Calculated properties

Task: estimate the r²SCAN-D4//PBE0-D3(BJ) result for the gas-phase reaction TeH(iBu) → Te + isobutane (remark: not checked against measurements; the products need a change of spin).
Answer: activation enthalpy at 298 K (one step) 152.9 kJ/mol

Task: estimate the PBEsol + Boltzmann transport with a constant relaxation time result for CuLuSi (#194) (cell and coordinates from the r²SCAN meta-GGA) (remark: the same calculation in r2SCAN missed its lab check on Hall coefficients for a constant mean free path; the mean Hall coefficient's sign depends on the scattering that is assumed).
Answer: ordinary weak-field Hall coefficient at 295 K (negative if electron-like) (field along a) 7.70 ×10⁻¹⁰ m³/C, ordinary weak-field Hall coefficient at 295 K (negative if electron-like) (field along c) 6.96 ×10⁻¹⁰ m³/C and ordinary weak-field Hall coefficient at 295 K (negative if electron-like) (averaged over directions) 7.46 ×10⁻¹⁰ m³/C

Q: What does PBE0-D3(BJ) give for the gas-phase reaction Te(NHMe)2 → Te(NHMe) + NHMe?
A: The Te-N distance to the leaving ligand in the reactant is 2.001 Å, the total Wiberg-Mayer bond order to the leaving ligand is 0.90, the relaxed force constant of the bond that breaks is 254 N/m, the Bader charge on the leaving ligand in the reactant is -0.46 e and the electronic dissociation energy to unrelaxed fragments is 218 kJ/mol.

Q: What does HSE06 (relaxed in HSE06) give for N occupying the oxygen site in amorphous 4:1:1 In-Ga-Zn oxide (per-site values, averaged) (remark: a learned potential made the glass; not checked against measurements, and a related check on crystals missed; the sites that gave a value needn't be typical)?
A: The reaction energy of filling the O vacancy (negative if favourable) (from ½N2, charge +2 when empty and -1 when filled, Fermi level at the conduction band minimum) is 1.61 eV.

Q: What does r2SCAN give for a Zn atom (neighbours O at 1.90, 1.93, 1.98 and 2.03 Å; nearest metal Ga at 2.99 Å; 2.45 Å from the defect) at interstitial H (charge +1; as a hydroxyl; nearest metals Ga at 2.3 Å, Zn at 2.5 Å, Zn at 2.5 Å, In at 2.6 Å and Zn at 2.7 Å) in amorphous InGaZnO4 (remark: not checked against measurements; a learned potential made the glass; without the cell's charged background, about 0.2 eV higher per unit of positive charge; with the core hole its sign may differ)?
A: The initial-state Zn 1s binding-energy shift (relative to its element's mean in the defect-free film) is -0.04 eV and the initial-state Zn 1s binding-energy shift (relative to the same atom without the defect) is 0.37 eV.

Q: What does RPBE give for diffusion of the Al self-interstitial along the Σ3 (112)[1-10] symmetric tilt grain boundary in CsCl-type RhAl (remark: not checked against measurements)?
A: The segregation energy from the same defect in bulk RhAl (negative if bound) is -2.84 eV.

Q: What does ωB97X-D3(BJ) give for gaseous RuMe⁻ (triplet, anion of: methylruthenium)?
A: The zero-point energy is 0.906 eV, the lowest harmonic wavenumber is 493 cm-1 and the highest harmonic wavenumber is 3014 cm-1.

Q: What does r²SCAN + transition-state theory with r²SCAN vibrations give for the V$_{\mathrm{Al}}$ defect in AlPt (#198) (remark: this method missed its lab check on diffusion in compounds)?
A: The log10 of the defect's own diffusion coefficient in cm²/s at 300 °C is -10.9.

Q: What does PBEsol + Boltzmann transport with a constant mean free path give for In$_{11}$La$_5$Ni$_6$ (#65) (r²SCAN meta-GGA geometry, axes labelled b, a, c from longest to shortest) (remark: the same calculation in r2SCAN missed its lab check; so anisotropic that a polycrystal's value can lie far from the mean)?
A: The ordinary weak-field Hall coefficient at 295 K (negative if electron-like) (field along a) is -0.383 ×10⁻¹⁰ m³/C, the ordinary weak-field Hall coefficient at 295 K (negative if electron-like) (field along b) is 8.23 ×10⁻¹⁰ m³/C, the ordinary weak-field Hall coefficient at 295 K (negative if electron-like) (field along c) is -4.32 ×10⁻¹⁰ m³/C and the ordinary weak-field Hall coefficient at 295 K (negative if electron-like) (averaged over directions) is 1.17 ×10⁻¹⁰ m³/C.

Q: What does binary-encounter-Bethe (BEB) theory on Hartree-Fock orbitals with an ωB97M-V threshold give for gaseous SiH2(NMe2)2 (name: bis(dimethylamino)silane) (remark: not checked against measurements)?
A: The total electron-impact ionization cross section at 70 eV is 19.0 Å², the total electron-impact ionization cross section at 100 eV is 18.5 Å², the total electron-impact ionization cross section at 200 eV is 14.7 Å², the total electron-impact ionization cross section at 500 eV is 8.56 Å² and the total electron-impact ionization cross section at 1000 eV is 5.17 Å².

Q: What does transition-state theory on rev-vdW-DF2//r²SCAN+rVV10 give for H2O adsorbed on a full inhibitor layer of pyridine (bound by pyridine → C5H4N* + ½ H2; 4.5 per nm²) on bare TiN(100) (1.78 nm² cell) (remark: r2SCAN+rVV10 missed its lab check on layers' densities and losses)?
A: The Arrhenius activation energy of molecular desorption (250 °C) is 0.74 eV, the log10 of the rate constant of molecular desorption in s⁻¹ (150 °C) is 7.7, the log10 of the rate constant of molecular desorption in s⁻¹ (250 °C) is 9.4, the log10 of the rate constant of molecular desorption in s⁻¹ (350 °C) is 10.6 and the log10 of the rate constant of molecular desorption in s⁻¹ (450 °C) is 11.4.

Q: What does ωB97M-V/SMD//B3LYP-D4 with 12 explicit outer waters give for [MoO$_2$(C$_2$H$_5$O$_2$)(OH)(H$_2$O)]⁰(aq) (octahedral, singlet, ligand bound by 1 alcohol O and 1 alcohol OH, protonated at coordinated alcohol O; ligand, in any protonation state: ethylene glycol)?
A: The total intrinsic atomic orbital charge on the outer waters is 0.11 e.